compound	space group	method	result
Sr4CaCd	P4/mmm	PET-OMAD-S (machine-learned potential)	V/N 43.1 Å^3/atom
Ti4CrN4	I4/m	DFT (PBEsol)	E_form -1.63 eV atom⁻¹